- Zn-Pt-Ag compound Zn$_{2}$PtAg (P4/mmm): DFT-r2SCAN formation energy -0.33 eV/atom
- MgZn3Se2Te2 (P3m1): DFT (LDA) volume 25.7 Å³/atom
- ST12 Ge, +3% biaxial strain in the (001) plane, other dimensions held: DFT-r2SCAN theoretical smallest direct gap 0.395 eV
- Al$_{3}$N$_{2}$P (P31m): DFT (LDA) theoretical smallest direct gap 1.519 eV
- Ti$_{4}$AlO$_{2}$S (P$\bar{6}$m2): DFT-r2SCAN phonon-limited resistivity at 300 K 116.9 μΩ cm
- Ti4MgC2P (P-6m2): r²SCAN+SOC density of states within about 0.2 eV of the Fermi level 0.639 states/eV per atom
- YCuOS (R$\bar{3}$m): DFT (LDA) (remark: doubtful) mean electron effective mass 0.34 m_e
- TiTaNb2 (F-43m): BEEF-vdW density of states within about 0.2 eV of the Fermi level 1.851 states/eV per atom, mean Fermi velocity 3.996 10⁵ m/s, shear modulus (Hill average) 36.09 GPa, Young's modulus (Hill average) 100.7 GPa, elastic constant C11 209.2 GPa, elastic constant C12 136.2 GPa
- ordered As$_{2}$Se$_{1.5}$Te$_{1.5}$ (Cm), -1% biaxial strain in the (100) plane: rVV10 theoretical smallest direct gap 0.261 eV
- In3GaTe2Se2 (R3m), +2.25% shear strain between [1-100] and [11-20]: PBE0+SOC theoretical smallest direct gap 0.930 eV
- In$_{3}$Al$_{3}$N$_{2}$As$_{4}$ (P3m1): DFT (LDA) volume 20.4 Å³/atom
- CdGePBi (I2$_{1}$2$_{1}$2$_{1}$): DFT-r2SCAN lowest optical phonon at the zone centre (negative if imaginary) 36.14 cm⁻¹